Calculated properties

an ordinary As-As bond with an additional hydrogen atom close to the interface between an Al2O3 overlayer and As-terminated GaAs(001) (interface 1 (Al2O3 on the upper As-terminated GaAs(001) face), 1.0 Å into the GaAs) was studied in r2SCAN (remark: one site in one model; includes a wider rearrangement of the stack; not checked against measurements), where its binding energy (positive if bound) relative to interstitial H 7.3 Å into the GaAs (Fermi level at the VBM of GaAs) equals 0.33 eV.